Simulation summary

At the transition-state theory on r2SCAN+rVV10 (no better than guessing on published processes) level, the initial uptake of RuO4 after the inhibitor butylamine (100 Pa; a layer with a one-molecule gap in each cell wherever it stays) on bare Ru(0001) versus methylated amorphous SiO₂ (a model of SiOCH), with 2.8 Si-CH₃ and 1.4 OH per nm² (precursor pressure of 10 Pa) (remark: this method missed its lab check on sticking probabilities; first steps on ideal surfaces, not a film's selectivity; one patch of a glass that a learned potential made; the slab may have a lower form; this approach missed its lab check on selectivity; uptake on Ru(0001) may be too high; uptake on SiOCH may be too low) shows a log10 uptake rate on Ru(0001) minus log10 uptake rate on SiOCH at 150 °C of 13.2, a log10 uptake rate on Ru(0001) minus log10 uptake rate on SiOCH at 250 °C of 11.5 and a log10 uptake rate on Ru(0001) minus log10 uptake rate on SiOCH at 350 °C of 10.2.
At the transition-state theory with Eckart tunneling on CCSD(T)//ωB97X-D3(BJ) level, the gas-phase addition MoO2Br2 + H2 → MoH(O)(OH)Br2 (remark: not checked against measurements; may be far slower at low pressure; its basis overbinds saddles with such heavy atoms, so the barrier is probably too low) shows a log10 of the high-pressure-limit rate constant (cm³ molecule⁻¹ s⁻¹) at 100 °C of -36.1, a log10 of the high-pressure-limit rate constant (cm³ molecule⁻¹ s⁻¹) at 200 °C of -31.3, a log10 of the high-pressure-limit rate constant (cm³ molecule⁻¹ s⁻¹) at 300 °C of -28.0 and a log10 of the high-pressure-limit rate constant (cm³ molecule⁻¹ s⁻¹) at 400 °C of -25.6.